Simulation summary

When a surface Si atom (bonded to 4 Ti and 2 Si, and to Si of the adsorbate; level with the adsorbate-free surface's top heavy atom) beside reacted Si2H6 (split into 2 × SiH3 (on Si and Ti)) on bare C54-TiSi2(001) (coverage 0.64 per nm²) is calculated with r2SCAN+rVV10 (remark: the thin slab distorts; the surface is metastable, as it has a lower form; other products may be lower), the minimum bond distance r_min(Si–Ti) is 2.53 angstrom, the maximum Si–Ti bond length is 2.94 angstrom, the length of the shortest silicon–silicon bond is 2.54 angstrom, the largest bonded Si–Si distance is 2.57 angstrom and the silicon–silicon bond length to the adsorbed species is 2.34 angstrom.